{"formula": "trigonal AgIrVO6", "sg": "P-31c", "xc": "r²SCAN", "crystallographic density Dx [g/cm³]": 7.09}
{"formula": "tetragonal La2AuZn4Ge3", "sg": "P-4m2", "xc": "r²SCAN", "crystallographic density Dx [g/cm³]": 8.01}
{"formula": "rhombohedral La3Pt8Al", "sg": "R3m", "xc": "r²SCAN", "crystallographic density Dx [g/cm³]": 14.1}
{"formula": "rhombohedral Si19Te8", "sg": "R3c", "xc": "r²SCAN", "crystallographic density Dx [g/cm³]": 4.40}
{"formula": "Pd2S3", "sg": "Pmmn", "xc": "r²SCAN+rVV10", "remark": "elastically unstable", "crystallographic density Dx [g/cm³]": 4.84}
{"formula": "tetragonal AgIn2Ga9", "sg": "P4/mmm", "xc": "r²SCAN", "remark": "elastically unstable", "crystallographic density Dx [g/cm³]": 6.78}
{"formula": "tetragonal Ca2YMg", "sg": "P4mm", "xc": "r²SCAN", "crystallographic density Dx [g/cm³]": 2.30}
{"formula": "tetragonal LaTaO4", "sg": "I4_1/a", "xc": "r²SCAN", "remark": "elastically unstable", "crystallographic density Dx [g/cm³]": 7.51}
{"formula": "Sr5W3O14", "sg": "Cc", "xc": "r²SCAN", "crystallographic density Dx [g/cm³]": 6.39}
{"formula": "tetragonal LiBa2N", "sg": "P4_2/nmc", "xc": "r²SCAN+rVV10", "crystallographic density Dx [g/cm³]": 3.79}
{"formula": "Mg3In12Bi", "sg": "P4/mmm", "xc": "r²SCAN", "crystallographic density Dx [g/cm³]": 6.82}
{"formula": "tetragonal Zr2PdAl2", "sg": "P4/mbm", "xc": "r²SCAN", "remark": "elastically unstable", "crystallographic density Dx [g/cm³]": 6.17}
{"formula": "rhombohedral Cu2MnSn3S8", "sg": "R-3m", "xc": "r²SCAN", "crystallographic density Dx [g/cm³]": 4.65}
{"formula": "rhombohedral SrAg2Se2", "sg": "R-3m", "xc": "r²SCAN", "remark": "elastically unstable", "crystallographic density Dx [g/cm³]": 6.36}
{"formula": "orthorhombic BaNiAs2", "sg": "Cmcm", "xc": "r²SCAN", "crystallographic density Dx [g/cm³]": 6.64}
{"formula": "LaNb3O9", "sg": "C2/m", "xc": "r²SCAN", "crystallographic density Dx [g/cm³]": 5.07}
{"formula": "tetragonal Sr2AgGa4Ge3", "sg": "P-4m2", "xc": "r²SCAN", "crystallographic density Dx [g/cm³]": 5.96}
{"formula": "SrAl2TiO6", "sg": "C2/c", "xc": "r²SCAN", "crystallographic density Dx [g/cm³]": 3.59}
{"formula": "orthorhombic Y7Te2", "sg": "Pnma", "xc": "r²SCAN+rVV10", "crystallographic density Dx [g/cm³]": 5.22}
{"formula": "orthorhombic BaAgIn2Sn", "sg": "Imm2", "xc": "r²SCAN", "crystallographic density Dx [g/cm³]": 6.91}
{"formula": "monoclinic Ag2MnO2(PO4)", "sg": "C2/m", "xc": "r²SCAN+U", "crystallographic density Dx [g/cm³]": 5.51}
{"formula": "monoclinic SrBi4Fe4TiO15", "sg": "Cm", "xc": "r²SCAN+U", "crystallographic density Dx [g/cm³]": 7.04}
{"formula": "rhombohedral Sc3Co8Zn", "sg": "R3m", "xc": "r²SCAN", "remark": "elastically unstable", "crystallographic density Dx [g/cm³]": 6.97}
{"formula": "monoclinic In2S3", "sg": "Cm", "xc": "r²SCAN+rVV10", "crystallographic density Dx [g/cm³]": 4.76, "lab value": "In2S3 (β, I41/amd): density 4.63 g/cm³ (300 K)"}
{"formula": "tetragonal TiNb5Sn2", "sg": "P-4m2", "xc": "r²SCAN", "crystallographic density Dx [g/cm³]": 8.39}
{"formula": "CaGa2VO6", "sg": "C2/c", "xc": "r²SCAN+U", "crystallographic density Dx [g/cm³]": 4.16}
{"formula": "orthorhombic GeS2", "sg": "Ibam", "xc": "r²SCAN+rVV10", "crystallographic density Dx [g/cm³]": 2.94, "lab value": "GeS2 (orthorhombic, Fdd2): density 3.01 g/cm³"}
{"formula": "triclinic C11H18N4O5SZn", "sg": "P-1", "xc": "r²SCAN+rVV10", "crystallographic density Dx [g/cm³]": 1.77}
{"formula": "orthorhombic NaV6O11", "sg": "Cmc2_1", "xc": "r²SCAN+U", "crystallographic density Dx [g/cm³]": 4.44}
{"formula": "tetragonal Sr2Zn4In3Sn", "sg": "P-4m2", "xc": "r²SCAN", "crystallographic density Dx [g/cm³]": 6.22}
{"formula": "orthorhombic LaAu5Ga2", "sg": "Immm", "xc": "r²SCAN", "crystallographic density Dx [g/cm³]": 13.1}
{"formula": "Ba2Ga2O5", "sg": "Imma", "xc": "r²SCAN", "crystallographic density Dx [g/cm³]": 6.31}